Computed values

formula  system  functional  remark  activation energy of diffusion [eV]
one fluorine atom introduced into the amorphous TiN structure  mean of the supercells, without zero-point correction  DFT-r2SCAN  not checked against measurements; a cell of the glass isn't fully settled; a most stable site has a host atom moved to another place, and a lower one may have been missed; for H in metallic glasses such barriers are mostly above the measured ones; a learned potential made the glass  2.91
an extra Cl atom in amorphous Ti35Si22N43  in one cell, at the highest saddle of the easiest endless path, with nearby atoms Ti 2.28, Si 2.48, Ti 2.53, N 2.55, N 2.60, Ti 2.63, Ti 2.68 Å away, without zero-point energy  DFT-r2SCAN  not checked against measurements; the glass itself settled at a site, which makes this unsure; a most stable site has a host atom moved to another place, and a lower one may have been missed; for H in metallic glasses such barriers are mostly above the measured ones; a learned potential made the glass  4.83
one oxygen atom introduced into the amorphous MoN structure  in one cell, at the highest saddle of the easiest endless path, with nearby atoms Mo 1.99, Mo 2.11, Mo 2.12, Mo 2.17 Å away, without zero-point energy  DFT-r2SCAN  not checked against measurements; a most stable site has a host atom moved to another place, and a lower one may have been missed; an unconverged hop may be higher; for H in metallic glasses such barriers are mostly above the measured ones; a learned potential made the glass  2.55
one oxygen atom introduced into the amorphous TaC structure  mean of the supercells, without zero-point correction  PBEsol on rescaled r2SCAN geometries  not checked against measurements; the glass itself settled at a site, which makes this unsure; a most stable site has a host atom moved to another place, and a lower one may have been missed; for H in metallic glasses such barriers are mostly above the measured ones; a learned potential made the glass  3.36
an extra H atom in amorphous Ti42Si8N50  in one cell, at the highest saddle of the easiest endless path, with nearby atoms N 1.51, Ti 1.88, Si 1.94 Å away, without zero-point energy  RPBE on rescaled r2SCAN geometries  not checked against measurements; the glass itself settled at a site, which makes this unsure; for H in metallic glasses such barriers are mostly above the measured ones; a learned potential made the glass  1.59
one fluorine atom introduced into the amorphous Ti42Si8N50 structure  in one cell, at the highest saddle of the easiest endless path, with nearby atoms Si 1.71, Ti 2.23, Ti 2.40, Ti 2.42 Å away, without zero-point energy  RPBE on rescaled r2SCAN geometries  not checked against measurements; a most stable site has a host atom moved to another place, and a lower one may have been missed; for H in metallic glasses such barriers are mostly above the measured ones; a learned potential made the glass  2.62
one nitrogen atom introduced into the amorphous Ti42Si8N50 structure  in one cell, at the highest saddle of the easiest endless path, with nearby atoms Ti 1.89, Ti 1.99, Si 2.21 Å away, without zero-point energy  DFT-r2SCAN  not checked against measurements; the glass itself settled at a site, which makes this unsure; exchange with the host's own atoms wasn't searched, and may be easier; for H in metallic glasses such barriers are mostly above the measured ones; a learned potential made the glass  3.58
one fluorine atom introduced into the amorphous Ta2N structure  mean of the supercells, without zero-point correction  PBEsol on rescaled r2SCAN geometries  not checked against measurements; a cell of the glass isn't fully settled; a most stable site has a host atom moved to another place, and a lower one may have been missed; for H in metallic glasses such barriers are mostly above the measured ones; a learned potential made the glass  2.85
an extra Cl atom in amorphous Ta36Si14N50  in one cell, at the highest saddle of the easiest endless path, with nearby atoms Si 2.12, N 2.29, Ta 2.45, Ta 2.85, Ta 3.09 Å away, without zero-point energy  RPBE on rescaled r2SCAN geometries  not checked against measurements; the glass itself settled at a site, which makes this unsure; for H in metallic glasses such barriers are mostly above the measured ones; a learned potential made the glass  3.75
one chlorine atom introduced into the amorphous Ti37Al27C36 structure  in one cell, at the highest saddle of the easiest endless path, with nearby atoms Al 2.22, Al 2.26, Ti 2.35, Al 2.54 Å away, without zero-point energy  DFT-r2SCAN  not checked against measurements; a site's energy may be too low, if the glass itself settled; a most stable site has a host atom moved to another place, and a lower one may have been missed; for H in metallic glasses such barriers are mostly above the measured ones; a learned potential made the glass  2.40
one carbon atom introduced into the amorphous TaN structure  mean of the supercells, without zero-point correction  PBEsol on rescaled r2SCAN geometries  not checked against measurements; a most stable site has a host atom moved to another place, and a lower one may have been missed; leaves out a cell with no converged saddle; for H in metallic glasses such barriers are mostly above the measured ones; a learned potential made the glass  3.61
one oxygen atom introduced into the amorphous Ta75Si25 structure  without zero-point correction, top of the lowest-barrier long-range migration path in one cell, tantalum neighbors at 1.95, 2.00 and 2.07 Å  PBEsol on rescaled r2SCAN geometries  not checked against measurements; the glass itself settled at a site, which makes this unsure; for H in metallic glasses such barriers are mostly above the measured ones; a learned potential made the glass  1.96